First-principles data

DFT (PBE) run on Ru1 Ta2 W1 [P4/mmm, #123], uniaxial strain ε = +3% along [110] finished: density of states N(E) averaged over approximately E_F ± 0.2 eV = 0.467 states/eV per atom, strain energy per atom = 11.58 meV/atom, applied uniaxial stress (σ > 0 for tension) = 7.522 GPa
DFT (PBEsol) run on rock-salt YS [Fm-3m] finished: density of states N(E) averaged over approximately E_F ± 0.2 eV = 0.442 states/eV per atom, mean magnitude of the group velocity on the Fermi surface = 8.956 10⁵ m/s, m.p. = 2544 K; vs experiment: melting point = 2311 K (cubic, column does not distinguish melting from decomposition)
DFT-LDA run on titanium disilicide [Fm-3m, #225] finished: density of states N(E) averaged over approximately E_F ± 0.2 eV = 1.106 states/eV per atom, mean magnitude of the group velocity on the Fermi surface = 3.335 10⁵ m/s
RPBE run on Ge1 Sn5 [P3m1, #156], uniaxial strain ε = -4.5% along [0001] finished: density of states N(E) averaged over approximately E_F ± 0.2 eV = 0.103 states/eV per atom, strain energy per atom = 15.38 meV/atom, applied uniaxial stress (σ > 0 for tension) = -2.938 GPa
DFT-LDA run on As4 Co1 Mn1 [P2/m, #10], +1% isotropic strain within the (001) plane finished: density of states N(E) averaged over approximately E_F ± 0.2 eV = 0.533 states/eV per atom, spin polarisation of the electronic states near the Fermi level = -55.04 %, maximum spin magnetic moment on a single atom = 0.605 μB
SCAN run on ordered VSe0.5S0.5 [P-6m2, #187] (remark: not the ground state) finished: density of states N(E) averaged over approximately E_F ± 0.2 eV = 0.465 states/eV per atom, mean magnitude of the group velocity on the Fermi surface = 3.176 10⁵ m/s, spin polarisation of the electronic states near the Fermi level = 13.15 %, maximum spin magnetic moment on a single atom = 2.196 μB
DFT (r2SCAN) run on GeCSi6 [R3], -3% biaxial strain in the (0001) plane, other dimensions held finished: density of states N(E) averaged over approximately E_F ± 0.2 eV = 0.133 states/eV per atom, ⟨σ_∥⟩ (tension positive) = -8.059 GPa
DFT (r2SCAN) run on C2 Mo1 Ta1 [P4/mmm, #123] finished: density of states N(E) averaged over approximately E_F ± 0.2 eV = 0.445 states/eV per atom, mean magnitude of the group velocity on the Fermi surface = 7.161 10⁵ m/s, Hill-averaged shear modulus G_H = 197.5 GPa, VRH Young's modulus = 496.8 GPa, elastic constant C11 = 593.9 GPa, elastic constant C12 = 264.6 GPa
DFT (PBE) run on As1 B1 In1 N1 [Pmm2, #25] finished: density of states N(E) averaged over approximately E_F ± 0.2 eV = 0.271 states/eV per atom, mean magnitude of the group velocity on the Fermi surface = 6.611 10⁵ m/s
PBE+D3(BJ) run on MoWP2I2 [P-6m2], at 4 GPa finished: density of states N(E) averaged over approximately E_F ± 0.2 eV = 0.584 states/eV per atom
DFT (PBEsol) run on Ge2 In1 Sb1 Te5 [Cm, #8], constrained to the Ge2BiSbTe5 lattice finished: density of states N(E) averaged over approximately E_F ± 0.2 eV = 0.177 states/eV per atom
r²SCAN+D4 run on Al1 Bi1 Sb2 Te6 [R3m, #160] finished: density of states N(E) averaged over approximately E_F ± 0.2 eV = 0.027 states/eV per atom